DFT results

AgC5O3NH4S (C2) by r²SCAN+rVV10 → energy above the ground-state hull 286 meV per atom, cohesive energy per atom 4.82 eV/atom, theoretical density 2.82 g cm⁻³
InGaZnO$_4$ (P2/m), complex formed by Sn at the Ga position and a Zn vacancy, chemically ordered alloy by r2SCAN (remark: the host may rearrange around Sn_Ga–v_Zn(+2); a lower state of Sn_Ga–v_Zn(+2) may be missing) → trap level E$_t$ − E$_v$ (-/2+) -0.03 eV